Calculated properties

Compound, Space group, Case, Functional, Remark, Result
4H-silicon carbide, P63mc, "Mg–C defect pair (Mg_Si–C_i), 4H polytype, charge -1, Cs symmetry, local vibrational mode: the only one, mainly a stretch of C-C", r2SCAN, -, change in harmonic wavenumber when the defect's carbon-12 atom is replaced by carbon-13 -35.5 1/cm; harmonic isotopic shift Δν relative to ¹²C on ¹³C labeling of a single site 1.28 Å from the C of the defect -35.0 1/cm
ZB gallium arsenide, -, "Si–Li defect pair (Si_As–Li_i), charge 0, C3v symmetry, local vibrational mode: the 3rd highest of 4, shared by the defect's Si and Li, 2-fold degenerate", r2SCAN, -, harmonic isotope shift for ⁷Li → ⁶Li substitution at the defect Li site 2.4 1/cm; harmonic vibrational frequency shift on substituting ³⁰Si for the defect's ²⁸Si -7.9 1/cm
wurtzite GaN, P63mc, "Fe on Ga's site next to interstitial Be, charge +1, Cs symmetry, local vibrational mode: the 7th highest of 7, in a phonon gap", r2SCAN, "its lab check passed, but had no case like this", Δω_harm (¹⁴N → ¹⁵N at an N site 1.79 Å from the defect Be) -5.9 1/cm
HZO, Pc, "Al–C defect pair (Al_Zr–C_O), polar orthorhombic phase, Hf and Zr in alternate (001) planes, charge +3, at a 3-fold site of O, C1 symmetry, local vibrational mode: the highest of 3", r2SCAN, "its lab check passed, but had no case like this", change in harmonic wavenumber when the defect's carbon-12 atom is replaced by carbon-13 -32.3 1/cm; harmonic isotopic shift on replacing ¹⁶O with ¹⁸O at a site 1.29 Å from the defect's C -19.7 1/cm
zinc-blende GaP, F-43m, "N on P's site next to interstitial H, charge +1, C3v symmetry, local vibrational mode: the 2nd highest of 4, a bend or wag of H across its bond to N, 2-fold degenerate", r2SCAN, -, harmonic frequency shift on replacing the defect's hydrogen with deuterium -212.2 1/cm; H/D wavenumber ratio in the harmonic approximation on deuteration of the defect 1.332; Δω_harm (¹⁴N → ¹⁵N at the defect N) -2.4 1/cm
cubic yttrium oxide, Ia-3, "Ge–H defect pair (Ge_Y–H_i), charge +2, C1 symmetry, local vibrational mode: the highest of 3 found about its light atoms, mainly a stretch of O-H", r2SCAN, "rough, as the stretch pulls hard on its neighbours", harmonic frequency shift on replacing the defect's hydrogen with deuterium -900.2 1/cm; H/D wavenumber ratio in the harmonic approximation on deuteration of the defect 1.374; harmonic isotopic shift on replacing ¹⁶O with ¹⁸O at a site 0.99 Å from the defect's H -10.6 1/cm
ferroelectric orthorhombic hafnium oxide, -, "Sr–H defect pair (Sr_Hf–H_i), charge -3, C1 symmetry, local vibrational mode: the 3rd highest of 3", r2SCAN, -, harmonic frequency shift on replacing the defect's hydrogen with deuterium -295.5 1/cm; H/D wavenumber ratio in the harmonic approximation on deuteration of the defect 1.347
diamond (carbon), -, "C–C defect pair (C_i–C_i), charge -1, C1 symmetry, local vibrational mode: the 3rd highest of 9 found about its light atoms, mainly a stretch of C-C", r2SCAN, -, change in harmonic wavenumber when both of the defect's carbon-12 atoms are replaced by carbon-13 -36.2 1/cm; harmonic isotopic shift Δν relative to ¹²C on ¹³C labeling of a single site 1.35 Å from the C of the defect -24.3 1/cm
tetragonal rutile tin dioxide, -, "N-for-O substitution (N_O), charge -1, C2v symmetry, local vibrational mode: the only one, mainly a stretch of Sn-N", r2SCAN, "its lab check passed, but had no case like this", Δω_harm (¹⁴N → ¹⁵N at the defect N) -25.0 1/cm; harmonic wavenumber shift Δν for ¹⁸O-for-¹⁶O substitution at a neighboring oxygen atom -3.1 1/cm
corundum (alumina), -, "Ca–Si defect pair (Ca_Al–Si_Al), charge -2, C1 symmetry, local vibrational mode: the only one, mainly a stretch of O-Si", r2SCAN, "its lab check passed, but had no case like this", harmonic vibrational frequency shift on substituting ³⁰Si for the defect's ²⁸Si -5.3 1/cm; harmonic isotopic shift on replacing ¹⁶O with ¹⁸O at a site 1.66 Å from the defect's Si -24.6 1/cm